First-principles data

Experimentally, MnPd3 (I4/mmm) has an ordered moment of 4.1 μB (tetragonal, for Mn, 77 K). DFT (PBEsol) gives D023 MnPd3 in I4/mmm a DOS near E_F (about ±0.2 eV) of 0.889 states/eV per atom, a spin polarisation near the Fermi level of -0.82 % and a largest single-site spin moment (m_max) of 3.982 Bohr magnetons.
DFT (PBEsol) predicts that ordered Hf0.5Ti0.5VO4 in P2 (4.5 GPa) has a magnetic moment of 0.17 μB/atom.
r2SCAN meta-GGA gives TaNbMo2P4 in P3m1 (+5.4% shear strain between [1-100] and [0001]) a DOS near E_F (about ±0.2 eV) of 0.438 states/eV per atom.
As measured, Mg2Ge (Fm-3m) at ambient pressure has an electron mass of 0.18 m_e (density-of-states). r2SCAN+rVV10 predicts that cubic Mg2Ge (0.5 GPa) has a m_e* of 0.24 m_0.
SevenNet-l3i5 (machine-learned potential) predicts that Cu2InScO4 in P-3m1 has an incompressibility of 126 GPa.
rev-vdW-DF2 predicts that ordered Sn0.25Ge0.75Se0.5Te0.5 in Pm (biaxial ε_∥ = -0.5%, (001) plane) has a V/N of 26.8 Å^3/atom.
PET-OMat-S (machine-learned potential) gives PdRu3Ge4 in Pm (remark: without LO-TO splitting) a highest Γ-point phonon frequency of 265 cm-1.
MACE-MPA-0 (machine-learned potential) gives O8 Pb6 Si1 in P63mc (remark: without LO-TO splitting) a highest Γ-point phonon frequency of 815 cm-1.
PET-MAD-S 1.6 (machine-learned potential) gives Al5P3N2 in R3m a single-crystal elastic constant C44 of 55.59 GPa.
r2SCAN+rVV10 gives Hf1 S1 Se1 in C2/m a V/N of 23.9 Å^3/atom.
PET-OMAD-S (machine-learned potential) predicts that ordered CdGe0.5Si0.5N2 in P21 has an incompressibility of 166 GPa.
DFT (PBE) gives ordered Cd0.5Zn0.5S0.5Se0.5 in Pmm2 (-1.6% strain applied along the [001] axis) a V/N of 24.6 Å^3/atom.
DFT (PBEsol) gives intermetallic Fe3CoMn2 in P3m1 a DOS near E_F (about ±0.2 eV) of 1.287 states/eV per atom.
PW91 gives L12 PdCu3 a lowest Γ-point phonon frequency excluding acoustic modes (imaginary reported as negative) of 152.0 cm-1.
MACE-MPA-0 (machine-learned potential) gives TiNb3Co4 in P4/mmm (+1% biaxial strain in the (001) plane) (remark: doubtful: it relaxed to a cell whose proportions differ from the given one's by over 8%) a V/N of 14.3 Å^3/atom.
DFT (PBEsol) predicts that La-123 (Ba2LaCu3O7) (biaxial ε_∥ = +1.5%, (001) plane) has a ⟨σ_∥⟩ (tension positive) of 3.872 GPa.
MACE-MPA-0 (machine-learned potential) predicts that intermetallic NiAgPt2 in P4/mmm has an incompressibility of 173 GPa.
DFT-LDA gives CuSn3O4 in P4mm (+4.5% biaxial strain in the (100) plane) a V/N of 16.3 Å^3/atom.
DFT (PBE) predicts that the strontium gallium aluminum telluride SrGaAlTe4 in I222 (remark: doubtful) has a calculated energy gap of 0.73 eV.
PET-OMAD-S (machine-learned potential) gives ordered Ta0.4Nb0.6P in R-3m a formation energy of -0.63 eV atom⁻¹.
DFT (PBE) predicts that the barium strontium titanium oxide Ba2SrTi3O9 in P-3m1 (-3% strain applied along the [11-20] axis) has a strain energy of 10.53 meV atom⁻¹ and a tension-positive uniaxial stress of -8.699 GPa.
DFT (PBEsol) predicts that ordered Cs0.5Rb0.5Cl in P-3m1 (biaxial ε_∥ = +2%, (0001) plane) has a strain energy of 2.064 meV atom⁻¹ and a ⟨σ_∥⟩ (tension positive) of 0.489 GPa.
DFT-LDA predicts that the titanium niobium aluminum carbide TiNbAlC in P-3m1 (+3.6% strain applied along the [0001] axis) has a DOS near E_F (about ±0.2 eV) of 0.308 states/eV per atom.
HSE06 hybrid DFT predicts that C3 Si1 in P-4m2 (biaxial ε_∥ = +1.5%, (001) plane) has a calculated energy gap of 2.53 eV.
r2SCAN meta-GGA gives ordered KCl0.5I0.5 in P4/mmm a lowest Γ-point phonon frequency excluding acoustic modes (imaginary reported as negative) of 37.31 cm-1, a ⟨ε_∞⟩ of 2.470, a zero-frequency electronic refractive index (directional average) of 1.572 and a linear birefringence (e-ray index minus o-ray index) of -0.010.
r2SCAN meta-GGA gives the sodium chromium oxide Na3Cr6O13 in C2/m a calculated E_g sampled on the k-grid (possibly larger than the full-zone gap, set to 0 when less than 0.1 eV) of 0.00 eV.
DFT (PBE) gives Mo2V2S7Se in P3m1 (remark: doubtful: it includes the strain energy of another functional's geometry) a formation energy of -0.87 eV atom⁻¹.
DFT (PBE) predicts that Mg2PCl in R3m (-1.2% biaxial strain in the (0001) plane) has a V/N of 25.7 Å^3/atom.
EAM (force field) predicts that intermetallic TaW2Mo3 in Pm has a lowest Γ-point phonon frequency excluding acoustic modes (imaginary reported as negative) of 97.39 cm-1.
DFT (PBE) predicts that Ti2NbTa2C5 in R3m (-1.5% biaxial strain in the (0001) plane) has a V/N of 10.6 Å^3/atom.
DFT (PBEsol) gives the indium gallium aluminum arsenide InGaAlAs3 in P3m1 a Voigt–Reuss–Hill shear modulus of 34.29 GPa, a Hill-averaged Young's modulus of 87.36 GPa, a single-crystal elastic constant C11 of 115.8 GPa, a single-crystal elastic constant C12 of 41.81 GPa, a single-crystal elastic constant C13 of 34.38 GPa and a single-crystal elastic constant C33 of 127.1 GPa.
DFT-LDA predicts that a freestanding sheet of ordered Hf0.8Zr0.2S2 (uniaxially strained in-plane by +1%, normal to a shortest lattice vector) has a cell length a of 3.568 angstrom, a lattice constant b of 31.23 angstrom, an average nearest-neighbor distance of 2.514 angstrom, a thickness t measured between outermost atomic centres of 2.875 angstrom, a distance from zirconium to the closest atom in its first coordination shell of 2.526 angstrom and a d_max from Zr to its first coordination shell of 2.540 angstrom.